Simulation summary

HSE run on monoclinic ZrO2 (No. 14), tantalum-for-zirconium substitution neighboring a calcium-for-zirconium substitution, charge -2, spin 1/2, about C1 symmetry, nucleus: O with 1 Ta at 2.03 Å and 2 Zr at 2.08 to 2.14 Å, 2.03 Å from the atom with the most spin finished: ¹⁷O HFC principal value Aii (lowest in magnitude) = -1.80 MHz, principal component of A(¹⁷O) with the second-largest magnitude = 5.88 MHz, ¹⁷O A-tensor eigenvalue of largest magnitude = 7.71 MHz, A_iso^core(¹⁷O) = 0.42 MHz
HSE run on bixbyite Y2O3, zinc-for-yttrium substitution, charge -2, spin 1/2, on the Y site with 6 O at a mean 2.28 Å, about C1 symmetry, nucleus: O with 1 Zn at 2.07 Å and 3 Y at 2.23 to 2.30 Å, 2.07 Å from the atom with the most spin (remark: this charge is never the stable one) finished: ¹⁷O HFC principal value Aii (lowest in magnitude) = -53.7 MHz, principal component of A(¹⁷O) with the second-largest magnitude = -54.3 MHz, ¹⁷O A-tensor eigenvalue of largest magnitude = -86.0 MHz, A_iso^core(¹⁷O) = 8.08 MHz
HSE run on ordered Hf0.5Zr0.5O2 (No. 7), fluorine-for-oxygen substitution neighboring a carbon-for-oxygen substitution, polar orthorhombic phase, Hf and Zr in alternate (001) planes, charge 0, spin 1/2, on the O site with 1 Hf and 2 Zr at a mean 2.11 Å and the O site with 2 Hf and 2 Zr at a mean 2.19 Å, about C1 symmetry, nucleus: O with 2 Hf at 2.07 to 2.12 Å and 1 Zr at 2.14 Å, 4.3 Å from the atom with the most spin (remark: this charge is never the stable one) finished: ¹⁷O HFC principal value Aii (lowest in magnitude) = -7.88 MHz, principal component of A(¹⁷O) with the second-largest magnitude = -7.93 MHz, ¹⁷O A-tensor eigenvalue of largest magnitude = -17.0 MHz, A_iso^core(¹⁷O) = 2.39 MHz
HSE run on zircon-type HfSiO4, titanium-for-hafnium substitution neighboring a fluorine-for-oxygen substitution, charge 0, spin 1/2, about Cs symmetry, nucleus: O with 1 Si at 1.63 Å, 1 Ti at 2.11 Å and 1 Hf at 2.25 Å, 2.11 Å from the atom with the most spin, mean of 2 alike finished: ¹⁷O HFC principal value Aii (lowest in magnitude) = 3.52 MHz, principal component of A(¹⁷O) with the second-largest magnitude = 4.53 MHz, ¹⁷O A-tensor eigenvalue of largest magnitude = 5.14 MHz, A_iso^core(¹⁷O) = -0.59 MHz
HSE run on monoclinic HfO2 (No. 14), nitrogen at an interstitial site neighboring a titanium-for-hafnium substitution, charge +2, spin 1/2, about C1 symmetry, nucleus: O with 1 N at 1.35 Å, 1 Ti at 2.18 Å and 2 Hf at 2.30 to 2.43 Å, 1.35 Å from the atom with the most spin finished: ¹⁷O HFC principal value Aii (lowest in magnitude) = 7.91 MHz, principal component of A(¹⁷O) with the second-largest magnitude = 10.4 MHz, ¹⁷O A-tensor eigenvalue of largest magnitude = -68.0 MHz, A_iso^core(¹⁷O) = 19.0 MHz
HSE run on cassiterite (SnO2), vacancy on the tin sublattice neighboring a niobium-for-tin substitution, charge -2, spin 1/2, about C1 symmetry, nucleus: O with 2 Sn at 2.06 to 2.10 Å, with the most spin finished: ¹⁷O HFC principal value Aii (lowest in magnitude) = 81.2 MHz, principal component of A(¹⁷O) with the second-largest magnitude = 85.3 MHz, ¹⁷O A-tensor eigenvalue of largest magnitude = -317 MHz, A_iso^core(¹⁷O) = 114 MHz
HSE run on rutile GeO2, nitrogen-for-oxygen substitution neighboring a nitrogen-for-oxygen substitution, charge 0, spin 1, about C2h symmetry, nucleus: O with 3 Ge at 1.88 to 1.90 Å, 2.47 Å from the atom with the most spin, mean of 2 alike finished: ¹⁷O HFC principal value Aii (lowest in magnitude) = 1.47 MHz, principal component of A(¹⁷O) with the second-largest magnitude = 3.07 MHz, ¹⁷O A-tensor eigenvalue of largest magnitude = 3.77 MHz, A_iso^core(¹⁷O) = 0.16 MHz